Task: estimate the r2SCAN result for AgAlTi₂ (P4/mmm, no. 123) (remark: doubtful: a missing or small moment may come from starting with too little spin, or none).
Answer: density of electronic states g(E) within roughly 0.2 eV on either side of the Fermi level 1.184 states/eV per atom and mean Fermi speed 2.972 10⁵ m/s

Task: estimate the optB88-vdW result for ordered W₀.₅Mo₀.₅Si₀.₅Ge₁.₅ (Cm, no. 8) (+1% uniaxial strain along [100]).
Answer: density of electronic states g(E) within roughly 0.2 eV on either side of the Fermi level 0.214 states/eV per atom

Q: What does WC give for AlCu₄Sc (F4̄3m, no. 216)?
A: The density of electronic states g(E) within roughly 0.2 eV on either side of the Fermi level is 0.169 states/eV per atom, the arithmetic mean of the Voigt and Reuss shear moduli is 70.65 GPa, the Young's modulus E in the Hill approximation is 181.9 GPa, the elastic constant C11 is 214.4 GPa, the elastic constant C12 is 106.3 GPa and the elastic constant C44 is 84.52 GPa.

Q: What does PBEsol give for Ga₂LuPd₂ (I4/mmm, no. 139) (on the lattice of LuPd2Si2)?
A: The density of electronic states g(E) within roughly 0.2 eV on either side of the Fermi level is 0.577 states/eV per atom, the Drude plasma energy ħω_p averaged over directions is 5.114 eV, the ħω_p,ab is 4.805 eV, the free-carrier plasma energy in the c direction is 5.681 eV, the ρ0λ averaged over transport directions is 11.51 10⁻¹⁶ Ω m² and the basal-plane ρλ is 11.31 10⁻¹⁶ Ω m².

Q: What does LDA give for ordered Sn₀.₃₇₅Ge₀.₆₂₅ (P4̄m2, no. 115)?
A: The density of electronic states g(E) within roughly 0.2 eV on either side of the Fermi level is 0.075 states/eV per atom.

Task: estimate the LDA result for C₂MoN₂Zr₃ (P6̄m2, no. 187).
Answer: density of electronic states g(E) within roughly 0.2 eV on either side of the Fermi level 0.240 states/eV per atom

Task: estimate the r2SCAN result for YScHf (I4mm).
Answer: density of electronic states g(E) within roughly 0.2 eV on either side of the Fermi level 1.551 states/eV per atom, mean Fermi speed 2.095 10⁵ m/s, Drude plasma energy ħω_p averaged over directions 2.977 eV, ħω_p,ab 3.337 eV, free-carrier plasma energy in the c direction 2.077 eV and ρ0λ averaged over transport directions 13.43 10⁻¹⁶ Ω m²

Task: estimate the HSE03 result for Cu₃Sc₂Ti (Cmmm, no. 65).
Answer: density of electronic states g(E) within roughly 0.2 eV on either side of the Fermi level 0.548 states/eV per atom, spin polarization near EF -6.96 % and largest on-site spin moment 1.345 Bohr magnetons

Task: estimate the r2SCAN+rVV10 result for CrCuFe₄ (F4̄3m, no. 216).
Answer: density of electronic states g(E) within roughly 0.2 eV on either side of the Fermi level 0.810 states/eV per atom, spin polarization near EF -28.90 % and largest on-site spin moment 3.341 Bohr magnetons

Q: What does TPSS give for BeLiP (P6₃/mmc, no. 194)?
A: The density of electronic states g(E) within roughly 0.2 eV on either side of the Fermi level is 0.049 states/eV per atom.

Q: What does r2SCAN give for Ir₃LaTi₂ (P4/mmm, no. 123) (remark: doubtful)?
A: The density of electronic states g(E) within roughly 0.2 eV on either side of the Fermi level is 0.304 states/eV per atom.

Q: What does PBEsol give for ordered Sn₀.₅Ge₀.₅Se₂ (Cmmm, no. 65)?
A: The density of electronic states g(E) within roughly 0.2 eV on either side of the Fermi level is 0.421 states/eV per atom.

Q: What does r2SCAN give for PdRh₃ (P4/mmm, no. 123)?
A: The density of electronic states g(E) within roughly 0.2 eV on either side of the Fermi level is 1.400 states/eV per atom, the mean Fermi speed is 3.658 10⁵ m/s, the Drude plasma energy ħω_p averaged over directions is 7.361 eV, the ħω_p,ab is 7.655 eV, the free-carrier plasma energy in the c direction is 6.734 eV and the ρ0λ averaged over transport directions is 4.500 10⁻¹⁶ Ω m².

Task: estimate the LDA result for Ir₂MoTiY (I4̄m2, no. 119).
Answer: density of electronic states g(E) within roughly 0.2 eV on either side of the Fermi level 0.688 states/eV per atom

Task: estimate the r2SCAN+SOC result for AlCuMo (P4/nmm, no. 129).
Answer: density of electronic states g(E) within roughly 0.2 eV on either side of the Fermi level 0.373 states/eV per atom

Task: estimate the HSEsol result for Ag₃CuPd₂Sn₂ (Amm2, no. 38).
Answer: density of electronic states g(E) within roughly 0.2 eV on either side of the Fermi level 0.304 states/eV per atom

Task: estimate the LDA result for Hf₂N₃Ti (Immm, no. 71).
Answer: density of electronic states g(E) within roughly 0.2 eV on either side of the Fermi level 0.382 states/eV per atom

Q: What does AM05 give for CHfN₂Ti₂ (Imm2, no. 44)?
A: The density of electronic states g(E) within roughly 0.2 eV on either side of the Fermi level is 0.369 states/eV per atom.

Task: estimate the LDA result for Ba₂CuZn (R3m, no. 160).
Answer: density of electronic states g(E) within roughly 0.2 eV on either side of the Fermi level 0.844 states/eV per atom and mean Fermi speed 3.918 10⁵ m/s

Task: estimate the HSE06 result for YNi2Ga4 (I4/mmm).
Answer: density of electronic states g(E) within roughly 0.2 eV on either side of the Fermi level 0.386 states/eV per atom

Q: What does LDA give for RhV (Cmmm, no. 65)?
A: The density of electronic states g(E) within roughly 0.2 eV on either side of the Fermi level is 0.811 states/eV per atom and the mean Fermi speed is 2.820 10⁵ m/s.

Task: estimate the PBEsol result for ZnSnBi2 (I-42d) (+1.5% uniaxial strain along [001]).
Answer: density of electronic states g(E) within roughly 0.2 eV on either side of the Fermi level 0.108 states/eV per atom, strain energy 0.743 meV per atom and axial stress under uniaxial loading (tensile positive) 0.466 GPa

Task: estimate the PBEsol result for CdNi₂Si₂ (I4/mmm, no. 139).
Answer: density of electronic states g(E) within roughly 0.2 eV on either side of the Fermi level 0.483 states/eV per atom, elastic constant C11 170.0 GPa, elastic constant C12 99.16 GPa, elastic constant C13 123.2 GPa, elastic constant C33 204.0 GPa and elastic constant C44 -12.57 GPa

Q: What does LDA (VWN) give for hafnium ditelluride (P6₃mc, no. 186) (at 3 GPa)?
A: The density of electronic states g(E) within roughly 0.2 eV on either side of the Fermi level is 0.321 states/eV per atom.